Calculated properties

Within TM, Ag2BaSbAs [No. 123] (2 + 2 superlattice) (remark: doubtful: it includes the strain energy of another functional's geometry) is found to have a heat of formation of -0.49 eV/atom. InGaP2 [P3m1] (1 + 1 superlattice) was studied in MACE-MPA-0+D3(BJ) (machine-learned potential), where its average volume per atom equals 23.1 Å³/atom.